{"formula": "monoclinic ordered Sc₀.₅Al₀.₅N", "sg": "C2/m", "case": "-3% uniaxial strain along [001]", "xc": "DFT-PBEsol", "E_strained − E_unstrained [meV per atom]": 11.17, "axial stress under uniaxial loading (tensile positive) [GPa]": -12.38}
{"formula": "triclinic CsSb₂Se₄", "sg": "P1̄", "case": "+3% biaxial strain in the (001) plane", "xc": "PBE+D3(BJ)", "calculated band-gap energy [eV]": 0.84}
{"formula": "tetragonal AsB₂Sb", "sg": "P4̄m2", "xc": "r2SCAN+D3(BJ)-ATM", "remark": "doubtful: it includes the strain energy of another functional's geometry", "heat of formation [eV/atom]": 0.17}
{"formula": "RuCu3", "sg": "R-3m", "xc": "DFT-PBE", "heat of formation [eV/atom]": 0.15}
{"formula": "rhombohedral GaPbTe", "sg": "R3̄m", "xc": "rev-vdW-DF2", "V/N [A^3/atom]": 32.2}
{"formula": "InAlN2", "sg": "R-3m", "case": "+1% biaxial strain in the (0001) plane", "xc": "DFT-PBEsol", "unit-cell parameter a [Å]": 3.106, "unit-cell parameter c [Å]": 15.21, "mass density [g/cm^3]": 6.656, "nearest-neighbor distance averaged over all atoms [Å]": 2.152, "minimum distance from N to its nearest neighbors [Å]": 2.104, "longest N bond length in the first coordination shell [Å]": 2.297}
{"formula": "C15 Zn₂Zr", "xc": "DFT-PBE", "DOS within ~0.2 eV of E_F [states/eV per atom]": 1.304}
{"formula": "tetragonal ordered In₀.₂₅Ga₀.₇₅P", "sg": "P4̄m2", "xc": "DFT-PBEsol", "V/N [A^3/atom]": 21.3}
{"formula": "S₂Se₂TiW", "case": "two-dimensional structure", "xc": "PBE+rVV10L", "calculated band-gap energy [eV]": 0.00}
{"formula": "orthorhombic IrPtSi₂", "sg": "Pmm2", "xc": "PET-OMat-S (machine-learned potential)", "heat of formation [eV/atom]": -0.57}
{"formula": "trigonal NbSe₃TeTi", "sg": "P3m1", "case": "-0.75% biaxial strain in the (0001) plane", "xc": "r2SCAN+rVV10", "V/N [A^3/atom]": 23.1}
{"formula": "trigonal Si₁₁Sn", "sg": "P3m1", "xc": "DFT (LDA)", "heat of formation [eV/atom]": 0.06}